Compound, Space group, Theory, Mean bond length at the Ge site for 2-fold coordination [Å]
Si6C3SnGe2, Fmm2, DFT (r2SCAN), 2.037